Calculated properties

[ωB97M-V/SMD//B3LYP-D4] Cd–Se bond cleavage in Cd(OH)(H2O)2-SeH (a cluster model of CdSe) by H3PO4 in aqueous solution, 3 further explicit waters, etchant at 1 mol/L, direct path with no adduct (remark: this method missed its lab check; the metal has fewer neighbors than in many solids, so may react far more easily than its film; the metal may hold too few waters; ωB97M-V's barriers on metals are below measured ones): gas-phase electronic contribution to ΔG‡ at 25 °C = 95.3 kJ/mol, implicit solvation contribution to the free energy barrier at 25 °C = -37.9 kJ/mol, ZPE part of the Gibbs barrier (25 °C) = -9.7 kJ/mol, thermal enthalpy term in the activation free energy at 25 °C = 3.5 kJ/mol, entropic contribution (−TΔS‡) to the Gibbs free energy of activation at 25 °C = -7.8 kJ/mol
[HSE06] gallium(III) nitride (GaN), (B(Ga)–In(Ga)) defect complex, in its lowest form at each charge (remark: a charge isn't stable at this strain; not checked against measurements): change in defect formation energy at -1.5% volumetric strain under hydrostatic deformation, charge state +1, Fermi level at the VBM = 13 meV
[r2SCAN] N vacancy close to the Si(111)/Si3N4 interface, 2.4 Å into the amorphous Si3N4 from interface 1, at a site bonded to 3 Si, Fermi level at the VBM of Si, against N2 molecules (remark: one site in one model; the defect moves or rebonds away from this site; not checked against measurements): defect formation energy in charge state -1 = 3.88 eV
[r²SCAN+rVV10] surface-fluorinated monoclinic ZrO2(-111) (F coverage: 18.0 atoms/nm²), reaction Zr(hfac)3* + F* → Zr vacancy + ZrF(hfac)3(g) at a top Zr atom (originally bonded to 6 F; already out on the surface, 6.4 Å from its lattice site), in a rebuilt form of the surface, 1.33 nm² cell (remark: not checked against measurements; crowded by its periodic images; the surface has many rebuilt forms, and lower ones may exist; the surface is metastable, as it has a lower form): E_des(etch product) = 3.26 eV
[HSE06] magnesia (MgO), (Li(Mg)–N(O)) defect complex, charge +3, spin 1/2, about Cs symmetry, nucleus: O with 6 Mg at 2.09 to 2.15 Å, 2.56 Å from the atom with the most spin: isotropic hyperfine interaction with the oxygen-17 nucleus = -1.72 MHz, anisotropic ¹⁷O hyperfine coupling constant b (A∥ = a + 2b) = -4.48 MHz, ¹⁷O C_Q = 0.91 MHz, asymmetry parameter of the electric-field-gradient (EFG) tensor = 0.67, ∫(ρ↑ − ρ↓) dV over the atom's Voronoi cell = 0.024 electrons, atomic p spin population ρ_p (PAW sphere) = 0.020 electrons
[rev-vdW-DF2//r²SCAN+rVV10] ZrCl4 adsorbed on Ge(100)-(2×1), with one SH and one H on each dimer, and every SH on the same side of the row, coverage 0.78 per nm², intact (remark: not checked against measurements): E_ad (negative values indicate attraction to the surface) = -0.79 eV
[r2SCAN] amorphous oxide of In and Zn in the atomic ratio 5:1, In atom (bonded to 6 O; 3.18 Å from the defect) at an O vacancy (charge 0; the missing O was bonded to 3 In; nearest metals In at 2.3 Å, In at 2.3 Å, In at 2.4 Å, In at 2.8 Å and In at 3.2 Å) (remark: such values missed their lab check, which had only other elements; a learned potential made the glass): ¹¹⁵In quadrupolar coupling constant C_Q = 171 MHz, EFG tensor asymmetry = 0.84
[r2SCAN] dimolybdenum carbide (Mo2C) (space group Pbcn), Li(Mo) (remark: not checked against measurements): heat of solution of lithium (references: bulk Li and bulk Mo) = 0.60 eV
[r²SCAN+rVV10] (Zn, Ti) co-doped layered hexagonal AlN with 16.7% Zn and 16.7% Ti on the cation sites, layers held flat, clamped to the wurtzite phase's (0001) plane at 0% biaxial strain, one quasi-random Al32Zn8Ti8N48 cell: Q_Bader(Al), mean = 2.52 e, Q_Bader(Zn), mean = 1.14 e, Q_Bader(Ti), mean = 2.04 e, Q_Bader(N), mean = -2.21 e
[r²SCAN+rVV10] slab model of the cubic HfO2 (111) surface (Fm-3m, free-standing, 5 cation layers), with 2 × (O replaced by 2 F) on each face per 44 Å² cell (remark: not checked against measurements): total energy of the corresponding bulk phase relative to the bulk m-phase (P21/c) = 203.1 meV per cation
[r2SCAN] amorphous oxide of In and Ga in the atomic ratio 3:1, O atom (bonded to 4 In; 2.73 Å from the defect) at an O vacancy (charge 0; the missing O was bonded to 3 In and 1 Ga; nearest metals In at 1.8 Å, In at 2.0 Å, Ga at 2.1 Å, In at 2.7 Å and Ga at 3.7 Å) (remark: not checked against measurements; a learned potential made the glass; it may ionize in a larger cell; with the core hole its sign may differ): initial-state O 1s core-level binding energy shift relative to the O average in the defect-free film = -0.25 eV, ΔE_B(O 1s, initial state) with respect to the same site in the defect-free cell = 0.14 eV
[r2SCAN] tungsten (W) (space group Pm-3n), Ge(W), the lowest of the inequivalent sites (remark: not checked against measurements): E_sol(Ge) vs. bulk Ge = 0.89 eV